the reaction HCOOH* → COOH* + H* on Ir(211) precovered with 1.6 (MeCp) per nm², 1.82 nm² cell by rev-vdW-DF2 (remark: this method missed its lab check on clean surfaces' barriers; any barrier to entering the layer is left out) -> ETS relative to the gas-phase reactant -0.94 eV
the reaction RhCl(CO)2* → Rh(CO)2* + Cl* on Rh(111) precovered with 15.9 Zn per nm², 1.01 nm² cell by RPBE//rev-vdW-DF2 -> ETS relative to the gas-phase reactant -0.94 eV, ETS(covered) − ETS(clean), both relative to the gas phase 0.79 eV
decomposition of surface-bound CH3CH(CH3)OH to surface-bound CH3CH(CH2)OH and H on Mo(110) with 10.7 coadsorbed O atoms per nm², in-plane cell area 1.12 nm² by optB88-vdW//rev-vdW-DF2 (remark: the same calculation in rev-vdW-DF2 missed its lab check on clean surfaces' barriers; the layer has a lower arrangement that the search missed; the barrier may be too high, as the path starts above the reactants' lowest state; any barrier to entering the layer is left out) -> ETS relative to the gas-phase reactant 0.07 eV
the reaction Si2Cl6* → SiCl2SiCl3* + Cl* on Si-terminated tetragonal MoSi2(112) precovered with 16.9 Si per nm², 1.24 nm² cell by optB88-vdW//rev-vdW-DF2 (remark: the same calculation in rev-vdW-DF2 missed its lab check on clean surfaces' barriers; the layer has a lower arrangement that the search missed; the surface itself rearranges; counts from the reactant's rearranged layer; DFT didn't follow the whole path) -> ETS relative to the gas-phase reactant -0.56 eV